Calculated properties

At the PBEsol level, tetragonal Mo₂RuIr₅Al₄ (I4/mmm) (+1.6% [100] uniaxial strain, lateral dimensions fixed) shows a near-Fermi-level density of states (DOS, window half-width ≈ 0.4 eV) of 0.325 states/eV per atom, a strain energy of 4.976 meV per atom and an applied uniaxial stress (σ > 0 for tension) of 7.136 GPa.
According to PBEsol, monoclinic Lu₆As₂PSb₃ (C2/m) has a near-Fermi-level density of states (DOS, window half-width ≈ 0.4 eV) of 0.188 states/eV per atom, a modulus of rigidity (Hill average) of 49.66 GPa, a VRH-averaged elastic modulus E of 122.8 GPa, a Hill-averaged Poisson ratio of 0.237, a speed of sound (longitudinal, polycrystalline) of 3.959 km s⁻¹ and an aggregate shear-wave velocity V_S of 2.325 km s⁻¹.
At the r2SCAN level, orthorhombic Ti₂WMoS₂Se₆ (Pmm2) (-1% equibiaxial strain in (010)) shows a near-Fermi-level density of states (DOS, window half-width ≈ 0.4 eV) of 0.477 states/eV per atom.
At the HSEsol level, orthorhombic Pt₃Au₆ZnHg₂ (Cmm2) shows a near-Fermi-level density of states (DOS, window half-width ≈ 0.4 eV) of 0.247 states/eV per atom.
At the PBEsol level, NiPt3Si8 (Pm-3m) shows a near-Fermi-level density of states (DOS, window half-width ≈ 0.4 eV) of 0.338 states/eV per atom and a frequency of the highest optical mode at Γ in the computed cell of 409.1 cm^-1.
At the LDA level, trigonal Pd₄Se₇S (P3m1) shows a near-Fermi-level density of states (DOS, window half-width ≈ 0.4 eV) of 0.400 states/eV per atom.
At the OFR2 level, monoclinic Y₆Ge₃Se₂S (C2/m) (+1.5% equibiaxial strain in (001)) shows a near-Fermi-level density of states (DOS, window half-width ≈ 0.4 eV) of 0.238 states/eV per atom, a strain energy of 4.065 meV per atom and a mean in-plane stress (negative in compression) of 1.942 GPa.
According to r2SCAN+SOC, ZrAuZn (Amm2) has a near-Fermi-level density of states (DOS, window half-width ≈ 0.4 eV) of 0.567 states/eV per atom.
According to optB86b-vdW, trigonal ZrNbVN₃ (P3̄m1) has a near-Fermi-level density of states (DOS, window half-width ≈ 0.4 eV) of 0.390 states/eV per atom.
According to optB88-vdW, rhombohedral IrRh (R3̄m) has a near-Fermi-level density of states (DOS, window half-width ≈ 0.4 eV) of 1.252 states/eV per atom.
According to vdW-DF-cx, PbSi5C4Ge2 (P3m1) has a near-Fermi-level density of states (DOS, window half-width ≈ 0.4 eV) of 0.160 states/eV per atom.
At the MS-PBEl level, orthorhombic Ba₂Au₄AlGaGe₂ (C222) shows a near-Fermi-level density of states (DOS, window half-width ≈ 0.4 eV) of 0.447 states/eV per atom.
At the PBEsol level, orthorhombic BaCdGa₃ (F222) shows a near-Fermi-level density of states (DOS, window half-width ≈ 0.4 eV) of 0.355 states/eV per atom and a frequency of the highest optical mode at Γ in the computed cell of 205.5 cm^-1.
According to r2SCAN, orthorhombic MgSn₂O₃ (Pmm2) (in the MgZn₂O₃ lattice) has a near-Fermi-level density of states (DOS, window half-width ≈ 0.4 eV) of 0.175 states/eV per atom.
At the PBEsol level, monoclinic Hf₂TiTe₃H₆ (Cm) shows a near-Fermi-level density of states (DOS, window half-width ≈ 0.4 eV) of 0.208 states/eV per atom.
At the MVS level, Heusler VCo₂Ga shows a near-Fermi-level density of states (DOS, window half-width ≈ 0.4 eV) of 0.509 states/eV per atom, a spin polarization near the Fermi level of 39.33 % and a largest local magnetic moment (spin contribution) of 1.201 μB.
According to HISS, HfMoGe (Pnma) has a near-Fermi-level density of states (DOS, window half-width ≈ 0.4 eV) of 0.292 states/eV per atom.
At the optPBE-vdW level, tetragonal Ba₃Cr₂S₆ (I4/mmm) shows a near-Fermi-level density of states (DOS, window half-width ≈ 0.4 eV) of 0.310 states/eV per atom, a spin polarization near the Fermi level of 83.11 % and a largest local magnetic moment (spin contribution) of 2.782 μB.
According to r2SCAN, orthorhombic BaZrAu₂Ga₂ (Amm2) has a near-Fermi-level density of states (DOS, window half-width ≈ 0.4 eV) of 0.379 states/eV per atom and a frequency of the highest optical mode at Γ in the computed cell of 215.9 cm^-1.
At the LDA level, hexagonal ZrNb₅N₆ (P6̄m2) shows a near-Fermi-level density of states (DOS, window half-width ≈ 0.4 eV) of 0.258 states/eV per atom.
According to WC, orthorhombic LaCo₂SbAs (Fmm2) has a near-Fermi-level density of states (DOS, window half-width ≈ 0.4 eV) of 0.708 states/eV per atom, a spin polarization near the Fermi level of -23.09 % and a largest local magnetic moment (spin contribution) of 0.847 μB.
At the SCAN level, hexagonal ZrVB₄ (P6/mmm) ((2,2) superlattice) shows a near-Fermi-level density of states (DOS, window half-width ≈ 0.4 eV) of 0.254 states/eV per atom.
According to PBEsol, tetragonal Zr₂PbO₂ (I4/mmm) has a near-Fermi-level density of states (DOS, window half-width ≈ 0.4 eV) of 0.467 states/eV per atom.
At the PBEsol level, monoclinic Hf₂Nb₂PdIn (Pm) shows a near-Fermi-level density of states (DOS, window half-width ≈ 0.4 eV) of 0.829 states/eV per atom and a frequency of the highest optical mode at Γ in the computed cell of 217.4 cm^-1.
At the PBEsol level, rhombohedral Pt₆SnPb₅ (R32) (-2.25% equibiaxial strain in (0001)) shows a near-Fermi-level density of states (DOS, window half-width ≈ 0.4 eV) of 0.448 states/eV per atom, a strain energy of 14.82 meV per atom and a mean in-plane stress (negative in compression) of -4.949 GPa.
According to PBEsol, monoclinic Sr₉Te₂Se (C2/m) has a near-Fermi-level density of states (DOS, window half-width ≈ 0.4 eV) of 0.962 states/eV per atom, a modulus of rigidity (Hill average) of 8.03 GPa, a VRH-averaged elastic modulus E of 20.91 GPa, a Hill-averaged Poisson ratio of 0.302, a speed of sound (longitudinal, polycrystalline) of 2.871 km s⁻¹ and an aggregate shear-wave velocity V_S of 1.528 km s⁻¹.
According to WC, Pd3Al (P4/mbm) has a near-Fermi-level density of states (DOS, window half-width ≈ 0.4 eV) of 0.603 states/eV per atom.
At the revTPSS level, monoclinic Sc₆Sn₂SiTe₃ (C2/m) (pressure: 1.5 GPa) shows a near-Fermi-level density of states (DOS, window half-width ≈ 0.4 eV) of 0.319 states/eV per atom.
At the PBEsol level, monoclinic Ti₂MoZr₆N₃ (C2/m) (-3% [010] uniaxial strain, lateral dimensions fixed) shows a near-Fermi-level density of states (DOS, window half-width ≈ 0.4 eV) of 0.721 states/eV per atom, a strain energy of 9.353 meV per atom and an applied uniaxial stress (σ > 0 for tension) of -6.185 GPa.
At the PBEsol level, AuIn4 (Ccce) shows a near-Fermi-level density of states (DOS, window half-width ≈ 0.4 eV) of 0.394 states/eV per atom and a frequency of the highest optical mode at Γ in the computed cell of 140.3 cm^-1.
According to TM, La2AlGe (C2) has a near-Fermi-level density of states (DOS, window half-width ≈ 0.4 eV) of 0.883 states/eV per atom.
At the PBEsol level, orthorhombic RuPt (Pmma) (in the FePt lattice) shows a near-Fermi-level density of states (DOS, window half-width ≈ 0.4 eV) of 1.314 states/eV per atom and a frequency of the highest optical mode at Γ in the computed cell of 268.1 cm^-1.